DFT results

* InP, phosphorus-site sulfur, growth conditions chosen to minimise the dopant's formation energy, chemical potentials of -1.41 eV (S) and -0.71 eV (P) referenced to the elements: r2SCAN+rVV10 with HSE06 band edges (remark: not checked against measurements) formation energy with Fermi level at valence band top (charge +1) -0.77 eV, formation energy with Fermi level in mid gap -0.06 eV